Simulation summary

Crystal & Symmetry & Functional & Result \\
\hline
W2SiP & No. 99 & r2SCAN+rVV10 & atomic volume 13.8 Å^3/atom \\
AgScBa2O4 & No. 123 & DFT (LDA) & compression modulus 102 GPa \\
Ru2YMg2 & No. 139 & DFT (r2SCAN) & lowest ω_opt(Γ) (< 0 if imaginary) 99.15 1/cm \\
Al5As4Sb & No. 44 & DFT (r2SCAN) & lowest ω_opt(Γ) (< 0 if imaginary) 67.87 1/cm \\